Computed values

At the DFT-r2SCAN level, Ni3Ir [R-3m, #166] shows a net magnetic moment of 0.72 μB per atom.

According to r²SCAN+U+rVV10, copper(II) hexafluoroarsenate [P-1, #2] has a net magnetic moment of 0.00 μB per atom.

At the DFT-r2SCAN level, CaP3O9 [C2221, #20] shows a net magnetic moment of 0.08 μB per atom.

According to DFT-r2SCAN, Fe2NiIr [I4/mmm, #139] has a net magnetic moment of 0.00 μB per atom.

According to r²SCAN+U+rVV10, RbInVCl6 [P-31c, #163] has a net magnetic moment of 0.00 μB per atom.

At the DFT-r2SCAN level, FeNiP [P-62m, #189] shows a net magnetic moment of 0.00 μB per atom.

According to DFT-r2SCAN, Li4HfIrO6 [C2] has a net magnetic moment of 0.00 μB per atom.

According to DFT-r2SCAN, Ni9GaGe2 [P4/mmm, #123] has a net magnetic moment of 0.12 μB per atom.

At the r²SCAN+U level, CsCrTiF6 [C2] shows a net magnetic moment of 0.56 μB per atom.

According to r²SCAN+U, β-Sr2CrO4 [Pna21] has a net magnetic moment of 0.00 μB per atom.

According to DFT-r2SCAN, Sc2Co3Ga [P63/mmc] has a net magnetic moment of 0.62 μB per atom.

According to r²SCAN+rVV10, Rb2Cr2TiSe6 [C2/m, #12] has a net magnetic moment of 0.55 μB per atom.